Calculated properties

crystal; symmetry; theory; transverse speed of sound in a polycrystal [km/s]; elastic Debye temperature [K]
lithium silver tantalum oxide LiAgTa₂O₆; R32, No. 155; GGA-PBE; 3.097; 452.6